r2SCAN gives Ba5SrLa2Zn8 [I4/mmm] a ΔHf of -0.20 eV per atom.

r2SCAN+D3(BJ) gives C2H6Hg2O6S2 [C2/c] (at 4.5 GPa) a calculated smallest direct gap of 3.458 eV.

vdW-DF-cx predicts that Hf3S5Te [P3m1, #156] (+2.4% biaxial strain in the (0001) plane) has a density of states within about 0.2 eV of the Fermi energy of 0.221 states/eV per atom.

MACE-MPA-0 (machine-learned potential) predicts that the Co-Pt-Cu compound Co4Pt5Cu [P4/mmm, #123] has a VRH shear modulus G of 99.90 GPa, a VRH Young's modulus of 261.0 GPa, an elastic modulus C11 of 404.1 GPa, an elastic modulus C12 of 107.7 GPa, an elastic modulus C13 of 178.0 GPa and an elastic modulus C33 of 290.1 GPa.